orthorhombic PdTl$_2$Cl$_3$Br in Amm2, +1.6% axial strain along [001] at fixed cross-section
functional: DFT (PBEsol)
elastic strain energy: 0.573 meV/atom
uniaxial stress (+ tensile, − compressive): 0.381 GPa

tetragonal BSi$_2$As in I$\bar{4}$2d, +1.5% (001) biaxial strain
functional: DFT (PBEsol)
elastic strain energy: 4.546 meV/atom
mean in-plane stress σ$_∥$ (positive = tensile): 3.043 GPa

rhombohedral Sn$_2$RbCsO$_3$ in R$\bar{3}$m, -2.4% (10$\bar{1}$0) biaxial strain
functional: DFT-LDA
elastic strain energy: 5.829 meV/atom
mean in-plane stress σ$_∥$ (positive = tensile): -1.735 GPa

RuAl2 in I4/mmm, -1.5% uniaxial strain along [110]
functional: GAM
elastic strain energy: 3.786 meV/atom
uniaxial stress (+ tensile, − compressive): -5.416 GPa